Computed values

Task: estimate the r2SCAN+U result for Lu2CuGe4O12 (space group P-1).
Answer: EFG tensor eigenvalue Vzz for Lu -17.5 ×10²¹ V/m², asymmetry parameter of the electric field gradient at Lu 0.63, magnitude of the Lu quadrupole coupling constant 1480 MHz, highest Lu NQR frequency 304 MHz, EFG tensor eigenvalue Vzz for Cu -15.3 ×10²¹ V/m² and asymmetry parameter of the electric field gradient at Cu 0.01

Task: estimate the DFT (r2SCAN) result for Pd4Pt2Zn (space group C2/m).
Answer: EFG tensor eigenvalue Vzz for Zn -0.66 ×10²¹ V/m², asymmetry parameter of the electric field gradient at Zn 0.18, magnitude of the Zn quadrupole coupling constant 1.95 MHz and highest Zn NQR frequency 0.582 MHz